First-principles data

According to r2SCAN+rVV10, the reaction C2H5* → H* + C2H4(g) (β-hydride elimination; the group's β H atom goes to the Si atom that bore the alkyl) at two neighbouring top atoms (Si-C2H5 and Si-H) on otherwise H-covered 4H-SiC(0001) (0.98 nm² supercell) has a d(H–Si) at the TS (bond formed) of 1.63 Å, a R(C-H) in the transition-state geometry, bond broken of 1.70 Å, a TS bond length of the shorter of the two Si–C bonds that are cleaved of 2.45 Å, a TS bond length of the longer of the two Si–C bonds that are cleaved of 2.46 Å and a minimum possible magnitude of the imaginary frequency at the saddle point of 489 cm^-1.